First-principles data

At the r2SCAN+rVV10 level, the etch step (*O)SiF3 + Cl2(g) → *OCl + SiClF3(g) (Cl2 breaking the last Si-O back bond; once the site has reacted with 1 HF) on low quartz SiO2(0001) with 9.7 F per square nanometre (cell area 1.44 nm²) shows a bond length of the newly formed O–Cl bond in the product state of 1.69 Å.
At the HISS level, Ti-on-Ga substitutional defect near the amorphous Al2O3/amorphous InGaZnO4 heterointerface (5-coordinated site (all O) in amorphous InGaZnO4, 0.5 Å away from interface 2) (remark: one site in one model; shallow levels aren't counted) shows an equilibrium charge state over the entire bandgap of amorphous InGaZnO4 of 1 e.
At the CCSD(T) with a fixed core hole on r2SCAN+rVV10 geometries level, a C atom (bonded to 2 H and O) of gaseous formaldehyde (HCHO) (isolated gas-phase molecule) shows a C 1s BE shift from C with 4 bonded H neighbors in CH4 vapor of 3.69 eV.
At the r2SCAN-D4/SMD//B3LYP-D4 level, Ga–N bond cleavage in Ga(OH)2(H2O)-NHGa(OH)2(H2O) (a cluster model of GaN) by HF2⁻ in aqueous solution (3 additional explicit water molecules, 1 M etchant, pathway in which the metal first binds the incoming group) (remark: this method missed its lab check; the metal has fewer neighbors than in many solids, so may react far more easily than its film; the metal may hold too few waters; ωB97M-V's barriers on metals are below measured ones; forms with a further bridge, which can be much lower, were left out) shows a Gibbs free energy of activation ΔG‡ at 25 °C for the greatest climb from the reactants or any previously reached minimum of 55.8 kJ mol⁻¹ and a log10 of the Eyring rate constant per bond (s⁻¹) at 25 °C and 1 M etchant of 3.0.